Task: estimate the PET-OMat-S (machine-learned potential) result for Ca3Ni4In4 (space group I-43m, #217).
Answer: longitudinal acoustic velocity (polycrystalline average) 4.083 km s⁻¹, polycrystalline shear wave velocity 1.968 km s⁻¹ and Debye temperature (elastic) 236.4 K